First-principles data

* monoclinic-phase (001) HfO2 on top of a-SiO2, O vacancy with added 2 H (charge +2; 0.9 Å into the monoclinic HfO2 from the interface; nearest its centre are H at 1.0 Å, O at 1.8 Å and Hf at 1.9 Å) in a stack: PBEsol on HSE06 geometries (remark: atoms' shifts narrowly missed their lab check; one small model of the interface) defect-induced O 1s BE shift in the initial-state approximation (one atom, 1.8 Å from the defect center) 2.05 eV, defect-induced Hf 4f BE shift in the initial-state approximation (one atom, 1.9 Å from the defect center) 1.11 eV, defect-induced O 1s BE shift in the initial-state approximation (one atom, 2.5 Å from the defect center) 0.77 eV, defect-induced Hf 4f BE shift in the initial-state approximation (one atom, 2.5 Å from the defect center) 0.74 eV, initial-state contribution to the defect-induced O 1s binding-energy shift ΔEB of an individual atom 3.0 Å from the defect center (algebraically 3rd highest of 3 distinct shifts at that distance) 0.54 eV, defect-induced O 1s BE shift without final-state effects (one atom 3.0 Å from the defect center, 2nd highest signed value of the 3 site types there) 0.66 eV
* SiO2 on the polar planes of SiC (4H polytype), interstitial H (charge -1; 4.7 Å into the amorphous SiO2 from the interface at the C face (000-1) of 4H-SiC; nearest its centre are H at 0.0 Å, Si at 1.5 Å and O at 2.3 Å) in a stack: PBEsol on HSE06 geometries (remark: atoms' shifts narrowly missed their lab check; one small model of the interface) defect-induced O 1s BE shift in the initial-state approximation (one atom, 3.1 Å from the defect center) -0.47 eV, defect-induced Si 2p BE shift in the initial-state approximation (one atom, 3.2 Å from the defect center) -1.20 eV, initial-state O 1s core-electron binding energy shift (ΔCEBE) induced by the defect on one atom lying 3.2 Å from its centre, the lower in value of 2 classes at that radius -2.11 eV, defect-induced ΔEB(O 1s) (initial state, one atom 3.2 Å from the defect center, higher of 2 distinct values there) -0.64 eV, defect-induced Si 2p BE shift in the initial-state approximation (one atom, 3.6 Å from the defect center) -0.62 eV, defect-induced O 1s BE shift in the initial-state approximation (one atom, 3.7 Å from the defect center) -0.80 eV
* SiO2/Si(001) stack (structure 3), O dangling bond (backed by one Si) with F in place of the O (charge 0; 5.4 Å into the amorphous SiO2 from the interface; nearest its centre are F at 0.0 Å, Si at 1.6 Å and O at 2.5 Å) in a stack: PBEsol on HSE06 geometries (remark: atoms' shifts narrowly missed their lab check; one small model of the interface) defect-induced O 1s BE shift in the initial-state approximation (one atom, 3.8 Å from the defect center) 0.03 eV, defect-induced O 1s BE shift in the initial-state approximation (one atom, 4.0 Å from the defect center) 0.08 eV, defect-induced O 1s BE shift in the initial-state approximation (one atom, 4.2 Å from the defect center) -0.10 eV
* amorphous HfO2 capacitor with TiN(001) electrodes and 5.2 excess O atoms per nm², F on O's site (1.9 Å into the amorphous HfO2 from the electrode's outer plane; nearest its centre are F at 0.0 Å, Ti at 1.9 Å and Hf at 2.6 Å) in a stack: PBEsol on r2SCAN geometries (remark: atoms' shifts narrowly missed their lab check; one small model of the interface; the stack has a lower, rebuilt form) defect-induced O 1s BE shift in the initial-state approximation (one atom, 3.0 Å from the defect center) 0.02 eV, defect-induced N 1s BE shift in the initial-state approximation (one atom, 3.1 Å from the defect center) 0.12 eV, change in O 1s binding energy on introducing the defect (initial-state model, 3-atom average at 3.2 Å from the defect centre) 0.04 eV, defect-induced O 1s BE shift in the initial-state approximation (one atom, 3.3 Å from the defect center) 0.04 eV, change in Ti 2p binding energy on introducing the defect (initial-state model, 2-atom average at 3.3 Å from the defect centre) 0.09 eV, defect-induced Hf 4f BE shift in the initial-state approximation (one atom, 3.3 Å from the defect center) 0.05 eV
* orthorhombic Hf0.5Zr0.5O2(100) film on an amorphous SiO2 substrate, interstitial H (charge +1; 4.0 Å into the orthorhombic Hf0.5Zr0.5O2 from the interface; nearest its centre are H at 0.0 Å, O at 1.0 Å and O at 2.0 Å) in a stack: PBEsol on HSE06 geometries (remark: atoms' shifts narrowly missed their lab check; one small model of the interface; the alloy is an ordered stand-in) defect-induced O 1s BE shift in the initial-state approximation (one atom, 3.1 Å from the defect center) 0.11 eV, defect-induced O 1s BE shift in the initial-state approximation (one atom, 3.3 Å from the defect center) 0.14 eV, defect-induced O 1s BE shift in the initial-state approximation (one atom, 3.5 Å from the defect center) 0.19 eV
* amorphous Al2O3 on amorphous In3GaZn2O8, O vacancy (charge 0; 2.8 Å into the amorphous In3GaZn2O8 from the interface; nearest its centre are Zn at 1.5 Å, In at 2.2 Å and Zn at 2.4 Å) in a stack: PBEsol on HSE06 geometries (remark: atoms' shifts narrowly missed their lab check; one small model of the interface; includes a wider rearrangement of the stack) initial-state contribution to the defect-induced O 1s binding-energy shift ΔEB of an individual atom 3.1 Å from the defect center (algebraically 3rd highest of 3 distinct shifts at that distance) -0.23 eV, defect-induced O 1s BE shift without final-state effects (one atom 3.1 Å from the defect center, 2nd highest signed value of the 3 site types there) -0.09 eV, change in O 1s binding energy on introducing the defect (initial-state model, single-atom value, highest among 3 kinds of site 3.1 Å from the defect centre) 0.06 eV, defect-induced Ga 2p BE shift in the initial-state approximation (one atom, 3.1 Å from the defect center) 0.27 eV, defect-induced O 1s BE shift in the initial-state approximation (one atom, 3.3 Å from the defect center) 0.10 eV, defect-induced In 3d BE shift in the initial-state approximation (one atom, 3.4 Å from the defect center) 0.00 eV
* Al2O3 on Al0.25Ga0.75N(0001), O vacancy (charge +2; 3.9 Å into the amorphous Al2O3 from the interface at the N face (000-1) of Al0.25Ga0.75N; nearest its centre are O at 1.1 Å, Al at 1.9 Å and O at 2.0 Å) in a stack: PBEsol on HSE06 geometries (remark: atoms' shifts narrowly missed their lab check; one small model of the interface; the glass has partly ordered; includes a wider rearrangement of the stack; atoms move off their sites) defect-induced O 1s BE shift in the initial-state approximation (one atom, 1.1 Å from the defect center) 1.12 eV, defect-induced Al 2p BE shift in the initial-state approximation (one atom, 1.9 Å from the defect center) 0.52 eV, defect-induced O 1s BE shift in the initial-state approximation (one atom, 2.0 Å from the defect center) 0.25 eV, initial-state Al 2p core-electron binding energy shift (ΔCEBE) induced by the defect on one atom lying 2.2 Å from its centre, the lower in value of 2 classes at that radius 0.30 eV, defect-induced ΔEB(Al 2p) (initial state, one atom 2.2 Å from the defect center, higher of 2 distinct values there) 0.78 eV, defect-induced Al 2p BE shift in the initial-state approximation (one atom, 2.4 Å from the defect center) 0.54 eV
* SiO2-capped Si0.5Ge0.5(001) pseudomorphically strained to silicon, interstitial H (charge +1; 4.8 Å into the amorphous SiO2 from the interface; nearest its centre are H at 0.0 Å, O at 1.0 Å and O at 1.4 Å) in a stack: PBEsol on HSE06 geometries (remark: atoms' shifts narrowly missed their lab check; one small model of the interface; the alloy is an ordered stand-in) defect-induced O 1s BE shift in the initial-state approximation (one atom, 3.3 Å from the defect center) 1.05 eV, change in O 1s binding energy on introducing the defect (initial-state model, 3-atom average at 3.4 Å from the defect centre) 0.92 eV
* amorphous SiO2 on an amorphous InGaZnO4 substrate, O vacancy with added Cl (charge +1; 0.6 Å into the amorphous InGaZnO4 from the interface; nearest its centre are Cl at 0.0 Å, Si at 2.1 Å and Ga at 2.6 Å) in a stack: PBEsol on HSE06 geometries (remark: atoms' shifts narrowly missed their lab check; one small model of the interface; includes a wider rearrangement of the stack) initial-state contribution to the defect-induced O 1s binding-energy shift ΔEB of an individual atom 3.1 Å from the defect center (algebraically 3rd highest of 3 distinct shifts at that distance) -0.10 eV, defect-induced O 1s BE shift without final-state effects (one atom 3.1 Å from the defect center, 2nd highest signed value of the 3 site types there) 0.26 eV, change in O 1s binding energy on introducing the defect (initial-state model, single-atom value, highest among 3 kinds of site 3.1 Å from the defect centre) 0.33 eV, defect-induced Zn 2p BE shift in the initial-state approximation (one atom, 3.2 Å from the defect center) 0.29 eV, initial-state O 1s core-electron binding energy shift (ΔCEBE) induced by the defect on one atom lying 3.4 Å from its centre, the lower in value of 2 classes at that radius 0.06 eV, defect-induced ΔEB(O 1s) (initial state, one atom 3.4 Å from the defect center, higher of 2 distinct values there) 0.28 eV
* amorphous HfO2 on amorphous In3GaZn2O8, O vacancy (charge +2; 4.4 Å into the amorphous HfO2 from the interface; nearest its centre are O at 0.3 Å, Hf at 2.1 Å and Hf at 2.2 Å) in a stack: PBEsol on HSE06 geometries (remark: atoms' shifts narrowly missed their lab check; one small model of the interface; includes a wider rearrangement of the stack; atoms move off their sites; the defect has rebonded away from its first site) initial-state contribution to the defect-induced O 1s binding-energy shift ΔEB of an individual atom 3.5 Å from the defect center (algebraically 3rd highest of 3 distinct shifts at that distance) 0.04 eV, defect-induced O 1s BE shift without final-state effects (one atom 3.5 Å from the defect center, 2nd highest signed value of the 3 site types there) 0.17 eV, change in O 1s binding energy on introducing the defect (initial-state model, single-atom value, highest among 3 kinds of site 3.5 Å from the defect centre) 1.11 eV, defect-induced O 1s BE shift in the initial-state approximation (one atom, 3.6 Å from the defect center) 0.11 eV, defect-induced Hf 4f BE shift in the initial-state approximation (one atom, 3.7 Å from the defect center) 0.33 eV
* amorphous Al2O3 on an amorphous InGaZnO4 substrate, Cu on Ga's site with added H (charge 0; spin moment 1 μB; 1.6 Å into the amorphous InGaZnO4 from the interface; nearest its centre are O at 1.0 Å, H at 1.3 Å and Cu at 1.3 Å) in a stack: PBEsol on HSE06 geometries (remark: atoms' shifts narrowly missed their lab check; one small model of the interface) defect-induced O 1s BE shift in the initial-state approximation (one atom, 3.2 Å from the defect center) 0.21 eV, defect-induced O 1s BE shift in the initial-state approximation (one atom, 3.3 Å from the defect center) 0.09 eV, defect-induced Al 2p BE shift in the initial-state approximation (one atom, 3.5 Å from the defect center) 0.22 eV, defect-induced O 1s BE shift in the initial-state approximation (one atom, 3.5 Å from the defect center) 0.09 eV, defect-induced Zn 2p BE shift in the initial-state approximation (one atom, 3.7 Å from the defect center) -0.14 eV
* HfO2/SiO2 on Si(001) (model 2), Si dangling bond (backed by three Si) (charge -1; 0.4 Å into the Si from the Si/SiO2 interface at the channel's upper face; nearest its centre are Si at 0.0 Å, Si at 2.3 Å and Si at 2.4 Å) in a stack: PBEsol on HSE06 geometries (remark: atoms' shifts narrowly missed their lab check; one small model of the interface) defect-induced O 1s BE shift in the initial-state approximation (one atom, 4.3 Å from the defect center) -0.01 eV
* Si4O5N2 on Si(001), N vacancy (charge +1; 3.0 Å into the amorphous Si4O5N2 from the interface; nearest its centre are O at 0.1 Å, Si at 1.8 Å and Si at 1.8 Å) in a stack: PBEsol on HSE06 geometries (remark: atoms' shifts narrowly missed their lab check; one small model of the interface; atoms move off their sites) initial-state O 1s core-electron binding energy shift (ΔCEBE) induced by the defect on one atom lying 2.7 Å from its centre, the lower in value of 2 classes at that radius 0.85 eV, initial-state ΔBE(O 1s) due to the defect (avg. of 2 atoms, higher ΔBE of 2 site types 2.7 Å from defect center) 0.97 eV, defect-induced N 1s BE shift in the initial-state approximation (one atom, 2.7 Å from the defect center) 0.71 eV, defect-induced N 1s BE shift in the initial-state approximation (one atom, 2.8 Å from the defect center) 0.82 eV, defect-induced Si 2p BE shift in the initial-state approximation (one atom, 3.0 Å from the defect center) 0.66 eV, defect-induced O 1s BE shift in the initial-state approximation (one atom, 3.1 Å from the defect center) 0.63 eV
* SiO2-capped Si0.75Ge0.25(001) pseudomorphically strained to silicon, O vacancy (charge 0; 4.5 Å into the amorphous SiO2 from the interface; nearest its centre are Si at 1.3 Å, Si at 1.3 Å and O at 2.2 Å) in a stack: PBEsol on HSE06 geometries (remark: atoms' shifts narrowly missed their lab check; one small model of the interface; the alloy is an ordered stand-in) defect-induced O 1s BE shift in the initial-state approximation (one atom, 2.6 Å from the defect center) 0.03 eV, defect-induced Si 2p BE shift in the initial-state approximation (one atom, 3.6 Å from the defect center) 0.08 eV, defect-induced Si 2p BE shift in the initial-state approximation (one atom, 3.7 Å from the defect center) 0.09 eV, defect-induced O 1s BE shift in the initial-state approximation (one atom, 3.8 Å from the defect center) -0.05 eV, initial-state Si 2p core-electron binding energy shift (ΔCEBE) induced by the defect on one atom lying 4.0 Å from its centre, the lower in value of 2 classes at that radius -0.03 eV, defect-induced ΔEB(Si 2p) (initial state, one atom 4.0 Å from the defect center, higher of 2 distinct values there) 0.10 eV
* amorphous Al2O3 on amorphous SiO2, O vacancy (charge -2; 4.4 Å into the amorphous Al2O3 from the interface; nearest its centre are Al at 1.5 Å, Al at 1.6 Å and Al at 1.7 Å) in a stack: PBEsol on HSE06 geometries (remark: atoms' shifts narrowly missed their lab check; one small model of the interface; includes a wider rearrangement of the stack) defect-induced O 1s BE shift in the initial-state approximation (one atom, 3.4 Å from the defect center) -1.27 eV, defect-induced Al 2p BE shift in the initial-state approximation (one atom, 3.5 Å from the defect center) -0.56 eV, initial-state O 1s core-electron binding energy shift (ΔCEBE) induced by the defect on one atom lying 3.5 Å from its centre, the lower in value of 2 classes at that radius -1.02 eV, defect-induced ΔEB(O 1s) (initial state, one atom 3.5 Å from the defect center, higher of 2 distinct values there) -0.69 eV
* amorphous Al2O3 on an amorphous InGaZn4O7 substrate, O vacancy with added 2 H (charge +4; 0.1 Å into the amorphous InGaZn4O7 from the interface; nearest its centre are O at 1.6 Å, Zn at 1.8 Å and O at 2.0 Å) in a stack: PBEsol on HSE06 geometries (remark: atoms' shifts narrowly missed their lab check; one small model of the interface; includes a wider rearrangement of the stack; the passivant doesn't stay bonded at the defect) defect-induced O 1s BE shift in the initial-state approximation (one atom, 2.7 Å from the defect center) 3.55 eV, defect-induced Ga 2p BE shift in the initial-state approximation (one atom, 2.8 Å from the defect center) 0.58 eV, defect-induced Zn 2p BE shift in the initial-state approximation (one atom, 2.8 Å from the defect center) 1.39 eV, defect-induced O 1s BE shift in the initial-state approximation (one atom, 2.8 Å from the defect center) 1.79 eV, defect-induced O 1s BE shift in the initial-state approximation (one atom, 3.1 Å from the defect center) 0.73 eV, defect-induced O 1s BE shift in the initial-state approximation (one atom, 3.3 Å from the defect center) 0.65 eV
* amorphous HfO2 on amorphous InGaZn4O7, O vacancy with 2 N in place of 2 O beside it (charge 0; 1.1 Å into the amorphous InGaZn4O7 from the interface; nearest its centre are Zn at 1.2 Å, N at 1.6 Å and N at 1.9 Å) in a stack: PBEsol on HSE06 geometries (remark: atoms' shifts narrowly missed their lab check; one small model of the interface; includes a wider rearrangement of the stack) defect-induced O 1s BE shift in the initial-state approximation (one atom, 2.9 Å from the defect center) -0.12 eV, initial-state Zn 2p core-electron binding energy shift (ΔCEBE) induced by the defect on one atom lying 3.0 Å from its centre, the lower in value of 2 classes at that radius -0.18 eV, defect-induced ΔEB(Zn 2p) (initial state, one atom 3.0 Å from the defect center, higher of 2 distinct values there) -0.02 eV, defect-induced O 1s BE shift in the initial-state approximation (one atom, 3.0 Å from the defect center) -0.74 eV, defect-induced Zn 2p BE shift in the initial-state approximation (one atom, 3.3 Å from the defect center) 0.33 eV, defect-induced Zn 2p BE shift in the initial-state approximation (one atom, 3.4 Å from the defect center) -0.25 eV
* amorphous Al2O3 on an amorphous InGa3Zn2O8 substrate, O vacancy with added 2 H (charge +4; 1.1 Å into the amorphous Al2O3 from the interface; nearest its centre are O at 1.2 Å, Al at 1.5 Å and H at 1.8 Å) in a stack: PBEsol on HSE06 geometries (remark: atoms' shifts narrowly missed their lab check; one small model of the interface; includes a wider rearrangement of the stack; atoms move off their sites; the passivant doesn't stay bonded at the defect) defect-induced ΔEB(O 1s) (initial state, one atom 4.8 Å from the defect center, higher of 2 distinct values there) 1.21 eV, defect-induced Al 2p BE shift in the initial-state approximation (one atom, 4.8 Å from the defect center) 1.27 eV
* Al2O3 on cation-terminated In0.5Ga0.5As(001), O vacancy (charge 0; 3.3 Å into the amorphous Al2O3 from the interface; nearest its centre are Al at 1.6 Å, Al at 1.7 Å and Al at 1.7 Å) in a stack: PBEsol on HSE06 geometries (remark: atoms' shifts narrowly missed their lab check; one small model of the interface; the alloy is an ordered stand-in) initial-state O 1s binding-energy shift caused by the defect (mean over 2 atoms 2.8 Å from the defect's centre, the 2nd highest in value of 3 sorts there) 0.03 eV, change in O 1s binding energy on introducing the defect (initial-state model, single-atom value, highest among 3 kinds of site 2.8 Å from the defect centre) 0.59 eV, defect-induced Al 2p BE shift in the initial-state approximation (one atom, 2.8 Å from the defect center) -0.06 eV, defect-induced O 1s BE shift in the initial-state approximation (one atom, 2.9 Å from the defect center) 0.11 eV, defect-induced O 1s BE shift in the initial-state approximation (one atom, 3.0 Å from the defect center) -0.09 eV, defect-induced O 1s BE shift in the initial-state approximation (one atom, 3.1 Å from the defect center) -0.04 eV
* monoclinic HfO2(010) film with W(110) top and bottom electrodes and 5.6 × 10¹⁴ cm⁻² of extra oxygen, Cl on O's site (2.1 Å into the monoclinic HfO2(010) from the electrode's outer plane; nearest its centre are Cl at 0.0 Å, W at 2.6 Å and W at 2.6 Å) in a stack: PBEsol on r2SCAN geometries (remark: atoms' shifts narrowly missed their lab check; one small model of the interface; includes a wider rearrangement of the stack; atoms move off their sites) defect-induced ΔEB(O 1s) (initial state, one atom 3.2 Å from the defect center, higher of 2 distinct values there) 0.25 eV, initial-state Hf 4f core-electron binding energy shift (ΔCEBE) induced by the defect on one atom lying 3.5 Å from its centre, the lower in value of 2 classes at that radius -0.22 eV, defect-induced ΔEB(Hf 4f) (initial state, one atom 3.5 Å from the defect center, higher of 2 distinct values there) 0.20 eV, defect-induced W 4f BE shift in the initial-state approximation (one atom, 3.6 Å from the defect center) -0.21 eV
* amorphous HfO2 on an amorphous In2O3 substrate, O vacancy with added 2 H (charge +4; 0.3 Å into the amorphous In2O3 from the interface; nearest its centre are O at 1.7 Å, Hf at 1.9 Å and O at 2.0 Å) in a stack: PBEsol on HSE06 geometries (remark: atoms' shifts narrowly missed their lab check; one small model of the interface; includes a wider rearrangement of the stack; atoms move off their sites; the passivant doesn't stay bonded at the defect) defect-induced O 1s BE shift in the initial-state approximation (one atom, 3.0 Å from the defect center) 0.28 eV, initial-state O 1s core-electron binding energy shift (ΔCEBE) induced by the defect on one atom lying 3.2 Å from its centre, the lower in value of 2 classes at that radius 0.13 eV, defect-induced ΔEB(O 1s) (initial state, one atom 3.2 Å from the defect center, higher of 2 distinct values there) 1.40 eV, defect-induced Hf 4f BE shift in the initial-state approximation (one atom, 3.2 Å from the defect center) 0.24 eV, defect-induced In 3d BE shift in the initial-state approximation (one atom, 3.3 Å from the defect center) 0.40 eV, change in O 1s binding energy on introducing the defect (initial-state model, 2-atom average at 3.6 Å from the defect centre) 0.52 eV
* a-Al2O3/ML-MoS2, O dangling bond (backed by one Al) with F in place of the O (charge 0; 0.8 Å into the amorphous Al2O3 from the interface; nearest its centre are F at 0.0 Å, Al at 1.7 Å and H at 2.5 Å) in a stack: PBEsol on HSE06+D3(BJ) geometries (remark: atoms' shifts narrowly missed their lab check; one small model of the interface) defect-induced O 1s BE shift in the initial-state approximation (one atom, 4.3 Å from the defect center) -0.02 eV
* monoclinic HfO2(010) between Mo(110) electrodes with 5.6 more O per nm², O vacancy (1.9 Å into the monoclinic HfO2(010) from the electrode's outer plane; nearest its centre are Mo at 2.0 Å, Hf at 2.0 Å and Hf at 2.1 Å) in a stack: PBEsol on r2SCAN geometries (remark: atoms' shifts narrowly missed their lab check; one small model of the interface) defect-induced O 1s BE shift in the initial-state approximation (one atom, 2.9 Å from the defect center) 0.18 eV, defect-induced O 1s BE shift in the initial-state approximation (one atom, 3.0 Å from the defect center) 0.22 eV, defect-induced O 1s BE shift in the initial-state approximation (one atom, 3.1 Å from the defect center) 0.06 eV, defect-induced O 1s BE shift in the initial-state approximation (one atom, 3.2 Å from the defect center) 0.03 eV, defect-induced Mo 3d BE shift in the initial-state approximation (one atom, 3.2 Å from the defect center) 0.03 eV, defect-induced O 1s BE shift in the initial-state approximation (one atom, 3.3 Å from the defect center) 0.04 eV